According to PET-OMat-S (machine-learned potential), CoCuAl2 (P4/mmm, no. 123) has a formation energy of -0.41 eV per atom.

At the revTPSS level, Nb2SiS (Imm2, no. 44) (remark: doubtful: it includes the strain energy of another functional's geometry) shows a formation energy of -0.79 eV per atom.

Experiment gives PdHg (P4/mmm) a formation enthalpy of -11.3 kcal/mol. At the DFT (r2SCAN) level, potarite (PdHg) (P4/mmm, no. 123) shows a formation energy of -0.20 eV per atom.

At the DFT-PBE level, LuTlTe2 (I4/mcm, no. 140) shows a formation energy of -0.80 eV per atom.

Experimentally, Ta2O5 (phase not stated) has a formation enthalpy of -2090 kJ/mol (298 K). At the DFT-PBE level, Ta2O5 (Pmmn) shows a formation energy of -2.85 eV per atom.

According to DFT (r2SCAN), IrPt2NiSi2 (R-3m) (remark: doubtful: it includes the strain energy of another functional's geometry) has a formation energy of -0.12 eV per atom.

At the PET-OMat-S (machine-learned potential) level, Hf2Ti2NbN5 (R3m, no. 160) shows a formation energy of -1.61 eV per atom.

At the PBE+SOC level, NaAuCl2 (P3m1, no. 156) shows a formation energy of -0.81 eV per atom.

According to PBE+rVV10L, ordered Hf0.5Zr0.5N (Fdd2, no. 43) (remark: doubtful: it includes the strain energy of another functional's geometry) has a formation energy of -1.82 eV per atom.

According to DFT (r2SCAN), ordered In0.25Ga0.25Al0.5P (Cm, no. 8) (remark: doubtful: it includes the strain energy of another functional's geometry) has a formation energy of -0.58 eV per atom.

At the DFT-PBE level, LaPb2TaO6 (P4/mmm, no. 123) shows a formation energy of -1.98 eV per atom.

At the DFT-PBE level, Ga2AlSbAs2 (I-4m2, no. 119) shows a formation energy of -0.30 eV per atom.